Simulation summary

According to ωB97M(2) with measured sublimation enthalpies, Mo(CH2CHCHCH2)3(g) + 3 CH3OH(g) → Mo(s) + 6 C2H4(g) + 3 HCHO(g) (remark: the same calculation in ωB97M-V missed its lab check) has a reaction enthalpy at 298 K of 2.86 eV.
According to ωB97M(2) with measured sublimation enthalpies, the reaction RuOF4(g) + 1/3 (CH3)3CNH2(g) → Ru(s) + 2/3 CF2O(g) + 1/3 HCN(g) + 1/3 CO(g) + 1/3 H2(g) + 8/3 HF(g) (remark: the same calculation in ωB97M-V missed its lab check) has a reaction enthalpy at 298 K of -3.10 eV.
At the ωB97M(2) with measured sublimation enthalpies level, the reaction Ir(CH2CHCHCH2)Cp(g) + 1/4 N2H4(g) → Ir(s) + CpH(g) + CH2CHCHCH2(g) + 1/4 N2(g) (remark: the same calculation in ωB97M-V missed its lab check) shows a reaction enthalpy at 298 K of 0.34 eV.
According to ωB97M(2) with measured sublimation enthalpies, the reaction Zn(C2H5)2(g) + 1/2 [RhCl(CO)2]2(g) → Rh(s) + Zn(C2H5)Cl(g) + 1/2 C2H4(g) + 1/2 C2H6(g) + 2 CO(g) (remark: the same calculation in ωB97M-V missed its lab check) has a reaction enthalpy at 298 K of 0.11 eV.